formula; space group; system; functional; remark; result
amorphous In-Ga-O with In:Ga = 3:1; -; O atom (bonded to 3 In and 1 Ga at 1.90 to 2.49 Å), pristine, quenched model 2; HSE06 on r2SCAN geometries; "such values missed their lab check; a learned potential made the glass; the sign means little, as η is near 1"; oxygen-17 quadrupolar coupling C_Q 2.47 MHz
adsorbed H2O on clean CoSi2(111) with a Si–Co–Si triple layer as the outermost layer; -; molecular adsorption, coverage 0.91 nm⁻²; vdW-DF2; not checked against measurements; E_slab+ads − E_slab − E_ads,free -0.16 eV
gas-phase dissociative electron attachment e⁻ + SbH2(OMe) → SbH(OMe)⁻ + H; -; -; r2SCAN-D4//ωB97X-D3(BJ); not checked against measurements; thermochemical onset at 0 K 1.50 eV
m-zirconia; -; H_i-O_i, ground-state structure at each charge state q; DFT (r2SCAN); not checked against measurements; "minimum principal component of the elastic dipole tensor, charge state -1, Fermi level at the valence band maximum (positive for expansion) 3.4 eV; intermediate principal value of the elastic dipole tensor (positive = expansive) for charge state -1, Fermi level at the VBM 5.6 eV; largest principal value of the elastic dipole tensor in charge state -1 with the Fermi level at the VBM (positive for lattice expansion) 10.0 eV"
breaking of the Si-N bond by OH⁻(aq) in SiN_x modeled as the cluster Si(OH)3-N(SiH3)2; -; 3 extra explicit H2O, [etchant] = 1 M, associative pathway; DLPNO-CCSD(T)/CBS//B3LYP-D4 plus ωB97M-V/SMD solvation; "this method missed its lab check; ωB97M-V's Si-N barriers are far below those from measured etch rates"; "Δ‡G at 25 °C (greatest increase from the reactants or any preceding local minimum) 69.8 kJ/mol; base-10 logarithm of the per-bond Eyring rate in s⁻¹ at 25 °C and an etchant concentration of 1 mol L⁻¹ 0.6"
4-atom W cluster on the Rh(111) surface; -; most favorable adsorption geometry found, cluster unreacted with the surface; DFT (PBEsol); the same calculation in r2SCAN+rVV10 missed its lab check; "energy released per atom when isolated adatoms aggregate into the cluster (positive if exothermic) 0.36 eV; detachment energy of one atom to an isolated adatom 0.61 eV; E_form per atom (vs. bulk metal) 1.52 eV; E_b = (E_slab + n E_atom − E_cluster/slab)/n 7.62 eV; dissociation energy into adsorbed 2-atom and 2-atom clusters 1.90 eV"
O vacancy near the interface of Al2O3 on cation-terminated In0.5Ga0.5As(001); -; 0.1 Å into the In0.5Ga0.5As from interface 1, the upper cation-terminated (001) face of In0.5Ga0.5As against Al2O3, total charge +2, reaction: H in the O vacancy + H on a nearby anion → the vacancy + H2; HSE06 + transition-state theory with a kT/h prefactor; "one path at one site in one model; not checked against measurements"; "order of magnitude, log10(k/s⁻¹), of the forward rate with zero-point vibrational energy correction at 125 °C -5.1; order of magnitude, log10(k/s⁻¹), of the forward rate with zero-point vibrational energy correction at 400 °C 2.5"
bare non-crystalline InGaZnO4; -; "surface Zn atom (bonded to 3 O, and to C and Zn of the adsorbate; 1.5 Å below the adsorbate-free surface's top heavy atom) beside intact adsorbed ZnMe2, adsorbed at a surface density of 0.86 × 10¹⁴ per cm²"; r2SCAN+rVV10; "one small patch, and a learned potential made the glass; at best metastable, as a reacted form is lower"; "smallest bond length d(Zn–O) 1.91 angstrom; Zn-O bond length (max) 2.09 angstrom; length of the Zn-C bond to the adsorbed species 2.13 angstrom; d(Zn–Zn) to the adsorbate 2.66 angstrom"
wurtzite aluminum nitride; -; v_Al-v_N, charge +1, spin 1/2, about C1 symmetry, nucleus: Al with 4 N at 1.86 to 1.89 Å, 1.86 Å from the atom with the most spin; r2SCAN on HSE06 geometries; -; "²⁷Al nuclear quadrupole coupling constant (NQCC) -3.04 MHz; integrated spin magnetization in the atom's Voronoi volume -0.001 electrons"
amorphous phase of In-Ga-Zn-O with 2:2:1 cation stoichiometry; -; 28 Ga atoms, pristine, quenched model 5; DFT (r2SCAN); "not checked against measurements; a learned potential made the glass"; "mean Ga 1s core-level binding-energy shift in the initial-state approximation for the 14 sites bonded to 4 O, with respect to the mean of all Ga sites 0.01 eV; mean Ga 1s core-level binding-energy shift in the initial-state approximation for the 12 sites bonded to 5 O, with respect to the mean of all Ga sites -0.01 eV"
free pair of neutral aluminum and titanium atoms; -; most stable electronic state found within the spin-unrestricted approach; scalar-relativistic r2SCAN; -; "number of spin-up minus spin-down electrons with the atoms 0.15 Å apart 3; number of spin-up minus spin-down electrons with the atoms 0.2 Å apart 3; number of spin-up minus spin-down electrons with the atoms 0.25 Å apart 3; number of spin-up minus spin-down electrons with the atoms 0.3 Å apart 3; number of spin-up minus spin-down electrons with the atoms 0.35 Å apart 1; number of spin-up minus spin-down electrons with the atoms 0.4 Å apart 1"
a free-standing (001) film of 2 cation layers cut from polar orthorhombic (Pca21) HfO2; -; polar axis c, with 2 H2O taken up on each face and 1 × (H⁺ taken off on the positive face and H⁺ added on the negative face) per 26 Å² cell; r2SCAN on r2SCAN+rVV10 geometries; "not checked against measurements; sensitive to the arrangement of H"; ΔE_vac (P+ surface minus P− surface) -0.16 eV
loss of one H atom from adsorbed CH3N(C)CH2CNCH2 to the Ni(111) surface, leaving CH3N(C)CH2CNCH* and H*; -; -; RPBE//rev-vdW-DF2; -; reaction barrier measured from the adsorbed reactant 0.59 eV
a-SiO2 with 4.1 surface OH sites per nm²; -; band of the O-H stretch of OH bonded to Si (2 modes per cell) at the reacting site before the step O-H* + SiH3(NiPr2) → O-SiH3* + HNiPr2, 1.5 nm² surface cell; r2SCAN+rVV10; "such values missed their lab check in r2SCAN+rVV10; one small patch, and a learned potential made the glass"; "harmonic band position averaged over modes with intensities as weights 3847 1/cm; ν_anh (Morse estimate) 3663 1/cm; ν̃_harm with H replaced by ²H 2802 1/cm"
amorphous In-Ga-O with In:Ga = 1:5; -; O atom (bonded to 3 Ga at 1.84 to 1.98 Å) (the highest in coupling of 4 such), pristine, quenched model 1; LAK on r2SCAN geometries; "such values missed their lab check; a learned potential made the glass"; oxygen-17 quadrupolar coupling C_Q 5.94 MHz
amorphous phase of In-Ga-Zn-O with 2:1:1 cation stoichiometry; -; "Zn atom (bonded to 5 O; 2.62 Å from the defect) at an O vacancy holding one H (charge +1; as H on metal; the missing O was bonded to 2 In and 1 Ga; nearest metals In at 2.1 Å, In at 2.4 Å, Zn at 2.6 Å, Ga at 2.7 Å and Zn at 3.1 Å)"; DFT (r2SCAN); "not checked against measurements; a learned potential made the glass; without the cell's charged background, about 0.2 eV higher per unit of positive charge; with the core hole its sign may differ"; "initial-state ΔBE(Zn 1s) vs. the Zn mean in the defect-free film 0.30 eV; initial-state chemical shift of the Zn 1s XPS binding energy from the same atom's defect-free value 0.13 eV"
gaseous GaCl3(CO); -; name: carbonyltrichlorogallium; ωB97M-V//ωB97X-D3(BJ); not checked against measurements; "vertical ionization energy 11.58 eV; IP_ad 10.81 eV; EA_v 0.12 eV; adiabatic electron affinity (AEA) 1.82 eV; vertical detachment energy of the anion 3.07 eV"
Σ5 (001) twist grain boundary in rock-salt TaC; -; -; DFT (r2SCAN); not checked against measurements; "work of separation relative to the crystal's relaxed free surfaces 1.10 J m⁻²; work of separation of the perfect crystal along the grain boundary planes 3.37 J m⁻²"
rock salt AlN with Ca on 8.33% of the cation sites and O on 8.33% of the anion sites; -; stress-free, one quasi-random Al44Ca4N44O4 cell; r2SCAN+rVV10; -; volume per cation site 17.36 Å^3
gas-phase reaction AlH2I → AlH + HI; -; -; transition-state theory on PBE0-D3(BJ)//ωB97M-V; "not checked against measurements; the saddle lies below the separated products"; "log10 of the high-pressure-limit rate constant in s⁻¹ at 200 °C -13.4; log10 of the high-pressure-limit rate constant in s⁻¹ at 300 °C -8.3; log10 of the high-pressure-limit rate constant in s⁻¹ at 400 °C -4.7"
amorphous In-Ga-Zn oxide (In:Ga:Zn = 1:3:6); -; O atom (bonded to 1 In and 2 Zn at 1.95 to 2.03 Å), defect-free, quenched sample 4; r2SCAN with semicore states; "such values missed their lab check; a learned potential made the glass"; oxygen-17 quadrupolar coupling C_Q 6.02 MHz
reaction RuOF4(g) + 1/2 CH3CH(CH3)OH(g) → Ru(s) + 3/2 CF2O(g) + 3/2 H2(g) + HF(g); -; -; optB88-vdW//rev-vdW-DF2; this method missed its lab check, putting depositions too far uphill; "electronic energy change of the reaction, ΔE -1.40 eV; Gibbs reaction energy at 200 °C, all gases at 1 bar each -3.26 eV; Gibbs reaction energy at 300 °C, all gases at 1 bar each -3.58 eV; Gibbs reaction energy at 400 °C, all gases at 1 bar each -3.90 eV"
periodic bulk crystal of AlF3; R-3c; etch reaction AlF3(s) + 2 NH3(g) → AlF(NH2)2(g) + 2 HF(g); RPBE//r2SCAN+rVV10; only r2SCAN+rVV10 has a lab check's verdict; overall reaction energy, normalized per atom removed 3.68 eV
Ga2Au; Fm-3m; orientation-averaged, single crystal, diffuse surface scattering (p = 0); PBEsol + a Boltzmann size-effect model; "not checked against measurements; its bulk resistivity comes from a calculation that missed its lab check"; "square-wire resistivity at 295 K and 5 nm linewidth 29.9 uOhm cm; square-wire resistivity at 295 K and 10 nm linewidth 19.6 uOhm cm; square-wire resistivity at 295 K and 20 nm linewidth 14.4 uOhm cm; square-wire resistivity at 295 K and 50 nm linewidth 11.3 uOhm cm"